Calculated properties

| crystal | space group | functional | Si$_{3}$Ge$_{5}$–Sn$_{3}$Ge$_{5}$ mixing energy (P-43m endmembers as reference) [meV per atom] |
|---|---|---|---|
| SnSi$_{2}$Ge$_{5}$ | No. 111 | DFT (r2SCAN) | 30.00 |